Calculated properties

Task: estimate the r2SCAN result for NeRh4P12 in Im-3.
Answer: shear modulus 113 GPa and tensile modulus 275 GPa

Task: estimate the PBEsol result for BaPd8P in Fm-3m.
Answer: volume 18.9 Å³/atom

Q: What does r²SCAN+rVV10 give for BCsOS in Cmc2₁?
A: The crystal density is 3.22 g/cm^3 and the E_coh per atom is 5.02 eV per atom.

Q: What does HSE06 give for NO₆Ta₃ in Cc?
A: The calculated lowest direct bandgap is 3.23 eV.